First-principles data

Within SevenNet-l3i5 (machine-learned potential), Cd substituting for Mg in MgLu2S4 in I41/amd (1 in 4) is found to have a substitution energy E_sub of 1.50 eV.
Within DFT-PBEsol, a titanium-for-zirconium substitution (Ti_{Zr}) in Ni₂Zr in Fd3̄m (doped with 12.5% titanium) is found to have a unit cell dimension a of 6.843 Å, a mean dopant–neighbour distance over the 16 closest atoms of 2.835 Å and a change in cell volume per atom of -1.274 %.
ordered Cs₀.₅Na₀.₅Cl (112̄0) in R3̄m (8.9 Å thick film) was studied in DFT-PBE, where its specific surface energy equals 0.11 J m⁻².
A sheet of InGaS2 in P63mc (2 layers) was studied in rVV10 (remark: doubtful), where its ionization potential equals 6.42 eV.